First-principles data

Formula	System	Method	Remark	Result
surface reaction SiH<sub>4</sub>(ads) + Br(ads) → SiH<sub>3</sub>(ads) + HBr(ads) on Si-terminated hexagonal MoSi<sub>2</sub>(10-11)	-	rev-vdW-DF2	this method missed its lab check; the surface itself rearranges	E<sub>act</sub> vs. separately adsorbed reactants 1.73 eV
clean Ag(111)	band of the skeletal bend at N bonded to two Ag and two C (mixed with the rock of CH3 bonded to N; one mode per cell) at the reacting site after the step SiMe3(NMe2) → SiMe3* + NMe2*, 1.2 nm² cell	r²SCAN+rVV10	such values missed their lab check in r2SCAN+rVV10; the product may have lower forms	harmonic frequency 479 cm^-1; harmonic frequency of the deuterated isotopologue (D replacing H) 401 cm^-1
Ge(100)-(2×1), with one SH and one H on each dimer, and every SH on the same side of the row	gain peak (mostly the antisymmetric C-H stretch of CH3 bonded to N; the higher in wavenumber of 2 such) in the infrared difference spectrum (after less before, reacting groups only, field normal to the surface, 20 cm-1 line width) of the step S-H* + Hf(NMe2)4 → S-Hf(NMe2)3* + HNMe2, 1.3 nm² cell	r²SCAN+rVV10	the product may have lower forms	harmonic frequency 3085 cm^-1
freestanding HfO<sub>2</sub> membrane with (101) faces and 8 cation layers, derived from the tetragonal P42/nmc polymorph	indexed on a 3.6 × 3.6 × 5.2 Å cell, with 4 × (O replaced by 2 F) on each face per 45 Å² cell	r²SCAN+rVV10	the same calculation in HSE06 missed its lab check; it may have no barrier to the lower form; only metastable; the k-mesh can miss a band edge	bulk-based ionization potential (IP) of the surface with higher E<sub>vac</sub> 10.00 eV; bulk-referenced IP of the surface with the lower vacuum energy 9.96 eV
HF<sub>2</sub>⁻-induced Si–Si cleavage of Si(OH)<sub>3</sub>-SiH<sub>2</sub>F in water (cluster model for Si)	3 further explicit waters, etchant at 1 mol/L, associative path	DLPNO-CCSD(T)/CBS//B3LYP-D4 plus ωB97M-V/SMD solvation	this method missed its lab check	ΔG‡(25 °C, largest rise from reactants or any earlier minimum) 66.2 kJ mol⁻¹; log10 of the per-bond transition state theory rate in s⁻¹ at 25 °C in 1 M etchant 1.2
amorphous indium-zinc oxide (1:5 In:Zn)	In atom (bonded to 5 O; 3.94 Å from the defect) at interstitial H (charge -1; as H on metal; nearest metals Zn at 1.6 Å, Zn at 1.8 Å, Zn at 2.2 Å, Zn at 3.3 Å and Zn at 3.3 Å)	HSE06 on r²SCAN geometries	such values missed their lab check, which had only other elements; a learned potential made the glass; usually not the lowest form at this charge; includes a lasting rearrangement of the glass	QCC C_Q for In-115 349 MHz
Sb_n cluster (n = 6) adsorbed on a 1T-phase HfS<sub>2</sub> monolayer	lowest heaped or upright form	r²SCAN+rVV10	-	smallest Sb-Sb separation within the cluster 2.85 Å; closest contact with a surface S atom 3.60 Å; net Bader charge of the cluster 0.17 e; cluster net spin magnetic moment from Hirshfeld analysis 0.0 Bohr magnetons; energy to detach the cluster from the support with its shape held frozen (positive if bound) 0.79 eV
TS of the protolysis BCl<sub>2</sub>OH(g) + H<sub>2</sub>O(g) → BCl(OH)<sub>2</sub>(g) + HCl(g)	singlet path	ωB97X-D3(BJ)	-	breaking B–Cl bond length 2.31 Å; Mayer bond order (MBO) of the B–Cl bond being broken 0.56; breaking H–O bond length 1.15 Å; Mayer bond order (MBO) of the H–O bond being broken 0.52; length of the forming B–O bond 1.50 Å; Mayer's bond order for the nascent boron-oxygen bond 0.95